crystal  space group  method  remark  energy of mixing from V2CAs2 and V2CP2 in the R-3m structure [meV/atom]
V4C2As3P  Pm  BEEF-vdW  doubtful: the cell and its end members may not have kept one structure  23.35
V<sub>4</sub>C<sub>2</sub>AsP<sub>3</sub>  Pm, monoclinic  r2SCAN+D3(BJ)  doubtful: the cell and its end members may not have kept one structure  17.64
V<sub>2</sub>CAsP  P2/m, monoclinic  rVV10  doubtful: the cell and its end members may not have kept one structure  39.16